{"compound": "francium thorium iodide (Fr2ThI6)", "space_group": "P-3m1, trigonal", "method": "PET-MAD-S 1.6 (machine-learned potential)", "elastic constant C44 [GPa]": 2.72, "Poisson's ratio (Hill average)": 0.263, "longitudinal speed of sound in a polycrystal [km/s]": 1.453, "transverse speed of sound in a polycrystal [km/s]": 0.824, "elastic Debye temperature [K]": 73.25}
{"compound": "intermetallic Co7Ni2", "space_group": "P-31m, trigonal", "method": "PET-OMat-S (machine-learned potential)", "elastic constant C44 [GPa]": 83.72, "Poisson's ratio (Hill average)": 0.257, "longitudinal speed of sound in a polycrystal [km/s]": 5.732, "transverse speed of sound in a polycrystal [km/s]": 3.279, "elastic Debye temperature [K]": 490.4}
{"compound": "TiTa4Mn5", "space_group": "P4/mmm", "method": "PET-OMat-S (machine-learned potential)", "elastic constant C44 [GPa]": 72.10, "Poisson's ratio (Hill average)": 0.306, "longitudinal speed of sound in a polycrystal [km/s]": 5.272, "transverse speed of sound in a polycrystal [km/s]": 2.789, "elastic Debye temperature [K]": 383.8}
{"compound": "Mn3Co5Ni2", "space_group": "P4/mmm", "method": "PBEsol", "remark": "not the ground state", "elastic constant C44 [GPa]": 185.2, "largest spin moment on one atom [μB]": 1.647, "Poisson's ratio (Hill average)": 0.268}